DFT results

Mg2IrCu3 [R-3m, rhombohedral], ion: Cu, by: vacancy, directions: 1 / a learned potential (on structures that it relaxed and DFT didn't) / Cu vacancy migration barrier along the lowest-energy path (machine-learning potential) 0.31 eV